Computed values

Within DFT-HSE06, amorphous indium gallium zinc oxide (In:Ga:Zn = 1:2:1 in atomic ratio) with interstitial hydrogen (structure 3, 171 atoms per cell) (remark: a learned potential made the glass; the activation energy is too high, to judge by measurements) is found to have a long-range migration barrier from the lowest-energy site, charge state +1 of 1.41 eV. amorphous gallium zinc oxide (Ga:Zn = 5:1 in atomic ratio) with interstitial hydrogen (structure 6, 174 atoms per cell) was studied in HISS (remark: a learned potential made the glass; the activation energy is too high, to judge by measurements), where its long-range migration barrier from the lowest-energy site, charge state +1 equals 2.13 eV. Within HSE06 (relaxed in HSE06), V_O in a-Ga-Zn-O (Ga:Zn = 1:2) (structure 2, 156 atoms per cell) (remark: a learned potential made the glass; not checked against measurements; corrected for the glass's own relaxation) is found to have a long-range migration barrier from the lowest-energy site, charge state +2 of 1.80 eV. interstitial H in amorphous Ga-Zn oxide (Ga:Zn = 2:1) (168-atom sample no. 4) was studied in DD-PBE0 (remark: a learned potential made the glass; the activation energy is too high, to judge by measurements), where its long-range migration barrier from the lowest-energy site, charge state +1 equals 1.47 eV. Within DD-PBE0, amorphous indium gallium zinc oxide (In:Ga:Zn = 5:1:3 in atomic ratio) with interstitial hydrogen (structure 2, 168 atoms per cell) (remark: a learned potential made the glass; the activation energy is too high, to judge by measurements) is found to have a long-range migration barrier from the lowest-energy site, charge state +1 of 1.71 eV. Within DFT-r2SCAN, oxygen vacancy in amorphous In–Ga–Zn–O (In:Ga:Zn = 3:2:1) (structure 6, 174 atoms per cell) (remark: a learned potential made the glass; not checked against measurements) is found to have a long-range migration barrier from the lowest-energy site, charge state +2 of 1.30 eV. O-site vacancy in a low-density amorphous InGaZnO4 model (5.24 g/cm³) (structure 8, 168 atoms per cell) was studied in DD-PBE0 (remark: a learned potential made the glass; not checked against measurements), where its long-range migration barrier from the lowest-energy site, charge state +2 equals 1.72 eV. Within DFT-r2SCAN, oxygen vacancy in amorphous In–Ga–Zn–O (In:Ga:Zn = 2:1:3) (structure 4, 162 atoms per cell) (remark: a learned potential made the glass; not checked against measurements; corrected for the glass's own relaxation) is found to have a long-range migration barrier from the lowest-energy site, charge state +2 of 1.53 eV. amorphous indium gallium zinc oxide (In:Ga:Zn = 2:3:1 in atomic ratio) with interstitial hydrogen (structure 8, 174 atoms per cell) was studied in DD-PBE0 (remark: a learned potential made the glass; the activation energy is too high, to judge by measurements; the highest saddle's energy is only estimated), where its long-range migration barrier from the lowest-energy site, charge state +1 equals 1.42 eV. Within DFT-HSE06, an O vacancy in amorphous Ga2O3 (mean over samples) (remark: a learned potential made the glass; not checked against measurements) is found to have a long-range migration barrier from the lowest-energy site, charge state +2 of 1.74 eV. amorphous indium gallium oxide (In:Ga = 2:1 in atomic ratio) with interstitial hydrogen (averaged over samples) was studied in DFT-HSE06 (remark: a learned potential made the glass; the activation energy is too high, to judge by measurements), where its long-range migration barrier from the lowest-energy site, charge state +1 equals 1.38 eV. Within DFT-HSE06, interstitial H in amorphous In-Ga-Zn oxide (In:Ga:Zn = 3:1:1) (168-atom sample no. 4) (remark: a learned potential made the glass; the activation energy is too high, to judge by measurements) is found to have a long-range migration barrier from the lowest-energy site, charge state +1 of 1.09 eV. amorphous indium gallium zinc oxide (In:Ga:Zn = 5:1:6 in atomic ratio) with interstitial hydrogen (structure 7, 162 atoms per cell) was studied in HSE06 (relaxed in HSE06) (remark: a learned potential made the glass; the activation energy is too high, to judge by measurements), where its long-range migration barrier from the lowest-energy site, charge state +1 equals 1.25 eV. Within HSE06 (relaxed in HSE06), oxygen vacancy in amorphous In–Ga–Zn–O (In:Ga:Zn = 3:1:2) (averaged over samples) (remark: a learned potential made the glass; not checked against measurements) is found to have a long-range migration barrier from the lowest-energy site, charge state +2 of 1.49 eV. Within DFT-r2SCAN, an O vacancy in amorphous In-Ga oxide (In:Ga = 1:5) (180-atom sample no. 1) (remark: a learned potential made the glass; not checked against measurements) is found to have a long-range migration barrier from the lowest-energy site, charge state +2 of 1.58 eV. an O vacancy in amorphous In2O3 (180-atom sample no. 6) was studied in DFT-HSE06 (remark: a learned potential made the glass; not checked against measurements; the highest saddle's energy is only estimated; corrected for the glass's own relaxation), where its long-range migration barrier from the lowest-energy site, charge state +2 equals 1.14 eV. Within HSE06 (relaxed in HSE06), oxygen vacancy in amorphous In–Ga–Zn–O (In:Ga:Zn = 1:3:2) (structure 2, 168 atoms per cell) (remark: a learned potential made the glass; not checked against measurements) is found to have a long-range migration barrier from the lowest-energy site, charge state +2 of 1.95 eV. Within DFT-r2SCAN, an O vacancy in amorphous In-Zn oxide (In:Zn = 1:1) (162-atom sample no. 4) (remark: a learned potential made the glass; not checked against measurements) is found to have a long-range migration barrier from the lowest-energy site, charge state +2 of 1.36 eV. Within HSE06 (relaxed in HSE06), V_O in a-In-Ga-O (In:Ga = 3:1) (structure 1, 180 atoms per cell) (remark: a learned potential made the glass; not checked against measurements) is found to have a long-range migration barrier from the lowest-energy site, charge state +2 of 1.28 eV. interstitial H in amorphous In-Zn oxide (In:Zn = 1:2) (156-atom sample no. 5) was studied in DD-PBE0 (remark: a learned potential made the glass; the activation energy is too high, to judge by measurements), where its long-range migration barrier from the lowest-energy site, charge state +1 equals 1.34 eV. Within DFT-r2SCAN, V_O in a-Ga-Zn-O (Ga:Zn = 1:5) (structure 1, 150 atoms per cell) (remark: a learned potential made the glass; not checked against measurements) is found to have a long-range migration barrier from the lowest-energy site, charge state +2 of 1.38 eV. Within DFT-HSE06, amorphous indium zinc oxide (In:Zn = 5:1 in atomic ratio) with interstitial hydrogen (structure 6, 174 atoms per cell) (remark: a learned potential made the glass; the activation energy is too high, to judge by measurements) is found to have a long-range migration barrier from the lowest-energy site, charge state +1 of 1.28 eV. amorphous gallium zinc oxide (Ga:Zn = 1:1 in atomic ratio) with interstitial hydrogen (structure 8, 162 atoms per cell) was studied in DFT-HSE06 (remark: a learned potential made the glass; the activation energy is too high, to judge by measurements), where its long-range migration barrier from the lowest-energy site, charge state +1 equals 1.19 eV. Within HSE06 (relaxed in HSE06), interstitial H in amorphous In-Ga-Zn oxide (In:Ga:Zn = 1:4:1) (174-atom sample no. 4) (remark: a learned potential made the glass; the activation energy is too high, to judge by measurements) is found to have a long-range migration barrier from the lowest-energy site, charge state +1 of 1.60 eV.